Simulation summary

Within RPBE on r2SCAN+rVV10 geometries, a ferroelectric o-phase (Pca21) Hf₀.₅Zr₀.₅O₂ (001) layer between two grounded N-terminated TiN (111) contacts (8 cation planes thick, ordered alloy, rock-salt TiN strained to fit the film, abrupt single-domain model, polarization counted from cubic fluorite, with 1/2 O added and 1/2 H added for each outermost cation at its top interface, polarized away from the top interface) (remark: not checked against measurements; an electrode reconstructed; an electrode reconstructed in the reference capacitor; includes any change in the interface's reconstruction) is found to have a ΔE (stoichiometric to hydroxylated interface, O₂ and H₂ references, 0 K, uncorrected) of -3.07 eV per OH added.